DFT results

the gas-phase dissociative ionization e⁻ + Ru(Me-amd)2 → Ru(Me-amd) + Me-amd⁺ (rearranged) + 2 e⁻ (Me-amd: N,N'-dimethylacetamidinato) was studied in r2SCAN-D4//ωB97X-D3(BJ) (remark: not checked against measurements; a ground state's spin is unsure), where its thermodynamic threshold (T = 0 K) equals 12.76 eV.
Within r2SCAN+rVV10, the tetragonal (P42/nmc) phase of HfO₂ doped with Dy on 18.8% of cation sites, with 4.69% of the O sites vacant for charge compensation (cell and ions relaxed to zero stress, single Hf₂₆Dy₆O₆₁ SQS cell) (remark: the tetragonal cell is distorted, and is tetragonal only on average; nearer to cubic than to tetragonal) is found to have a mass density of 10.166 g cm⁻³ and an effective phonon frequency of the polar modes of 246 cm⁻¹.
Within PBEsol, perovskite-phase SrTiO₃ ((001) film at +2% biaxial strain, space group Ima2) (remark: not checked against measurements) is found to have a lowest zone-centre optical mode frequency (20-atom cell, LO–TO splitting neglected) of 54 cm⁻¹ and a maximum optical phonon frequency at Γ (20-atom cell, LO–TO splitting neglected) of 807 cm⁻¹.
Within r2SCAN, copper (Cu) (Fm-3m, cubic) (under [221] uniaxial tensile stress) is found to have a transverse strain ε⊥ orthogonal to [1-10] and the load under an applied tensile strain of 1% of -0.7 %, a transverse strain ε⊥ orthogonal to [1-10] and the load under an applied tensile strain of 2.5% of -1.7 %, a transverse strain ε⊥ orthogonal to [1-10] and the load under an applied tensile strain of 5% of -3.7 %, a transverse strain ε⊥ orthogonal to [1-10] and the load under an applied tensile strain of 6.2% of -5.0 %, a transverse strain ε⊥ orthogonal to [1-10] and the load under an applied tensile strain of 7.5% of -6.5 % and a transverse strain ε⊥ orthogonal to [1-10] and the load under an applied tensile strain of 10% of -11.0 %.
Within detailed balance with unit sticking on optB88-vdW//rev-vdW-DF2, SiI2 adsorbed on Si-terminated Mo5Si3(110) (remark: the same calculation in rev-vdW-DF2 missed its lab check on binding energies) is found to have a log10(kd/s⁻¹) for desorption at 200 °C of -11.6, a log10(kd/s⁻¹) for desorption at 300 °C of -6.6 and a log10(kd/s⁻¹) for desorption at 400 °C of -3.1.
Within r2SCAN+rVV10, one HF molecule in a-SiCN:H (21 at.% H, Si₄₆N₃₂C₂₆H₂₈) (lowest-energy site in one cell, centered 2.22 Å from the nearest atom of the pristine glass, shortest contact H–N 1.60 Å) (remark: not checked against measurements; the glass is a bond-switching model; for the intact gas, which may also react with the glass) is found to have an E_sol (vs. free gas, < 0 if bound) of -0.78 eV and a ZPE term in the dissolution energy of 0.06 eV.
a free-standing (101) film of 8 cation layers cut from tetragonal (P42/nmc) ZrO2 (indexed on a 3.6 × 3.6 × 5.2 Å cell, in-plane lattice relaxed, with areas as cut, bare) was studied in r2SCAN+rVV10 (remark: not checked against measurements), where its mean interplanar spacing of cation planes 1 and 2 over both film surfaces, indexed from each surface inwards equals 2.968 Å, its mean interplanar spacing of cation planes 2 and 3 over both film surfaces, indexed from each surface inwards equals 3.028 Å, its mean interplanar spacing of cation planes 3 and 4 over both film surfaces, indexed from each surface inwards equals 3.037 Å and its mean interplanar spacing of cation planes 4 and 5 over both film surfaces, indexed from each surface inwards equals 3.038 Å.
A surface Ru atom (bonded to H, 6 Al and 4 Ru; level with the adsorbate-free surface's top heavy atom) beside reacted dicobalt hexacarbonyl tert-butylacetylene (split into C10H9Co2O4 (on Al and Ru), 2 × CO (on Ru) and H (on Ru)) on RuAl(110) (clean surface) (adsorbed at a surface density of 1.00 × 10¹⁴ per cm²) was studied in r2SCAN+rVV10 (remark: other products may be lower), where its ruthenium–hydrogen bond length equals 1.80 Å, its shortest Ru–Al bond length equals 2.56 Å, its max. Ru-Al bond distance equals 2.61 Å, its smallest bond length d(Ru–Ru) equals 2.98 Å and its longest Ru–Ru bond equals 3.01 Å.
Ga at the P position (Ga_P) in zincblende indium phosphide (F-43m, cubic) (spin magnetic moments of 1 and 0 μB in charge states -1 and -2, respectively) was studied in r2SCAN (remark: such barriers missed their lab check, and real ones can be far lower), where its classical electron trapping barrier from configuration-coordinate potential energy curves, defect charge -1 before capture equals 0.00 eV, its Marcus barrier for electron capture in charge state -1 equals 0.00 eV and its Marcus-theory energy barrier to hole capture, initial charge -2 equals 0.52 eV.
Within PBEsol + defect scattering theory, a S substitutional (S_Ir) in iridium (Ir) (Fm-3m, cubic) is found to have a residual resistivity per atomic percent in the dilute limit of 4.87 μΩ cm per at.%.
an unsupported (111) nanosheet comprising 5 cationic layers of orthorhombic Pca21-HfO₂ (c as the polar axis, uptake of 1 NH₃ per surface in a 45 Å² cell) was studied in one-shot HSE06 on r2SCAN+rVV10 orbitals and geometries (remark: not checked against measurements), where its parent bulk phase energy with the monoclinic (P21/c) bulk set to zero equals 71.9 meV per cation.
Within transition-state theory on optB88-vdW//r2SCAN+rVV10, the reaction MoCl5 → MoCl4* + Cl* at a full inhibitor layer of 1,2-ethanedithiol (bound by ethanedithiol → C2H4* + 2 S* + H2; 2.0 per nm²), less one molecule per cell, on bare W(110) (1.48 nm² cell, gas at 10 Pa) (remark: not checked against measurements; the inhibitors move aside, over an unknown barrier; with estimated vibrations) is found to have a lg(r_net / s⁻¹) per site, competing pathways excluded, T = 250 °C of 4.1, a lg(r_net / s⁻¹) per site, competing pathways excluded, T = 400 °C of 4.1 and a lg(r_net / s⁻¹) per site, competing pathways excluded, T = 550 °C of 4.0.